Formula, Symmetry, Functional, Hole eff. mass (directional harmonic avg.) [m_e], Isotropic shear modulus μ (Hill approximation) [GPa], VRH Young's modulus [GPa], Elastic stiffness c11 [GPa], Elastic stiffness c12 [GPa]
trigonal ZrPd2O6, P-31m, r²SCAN, 1.438, 92.84, 243.8, 355.8, 173.9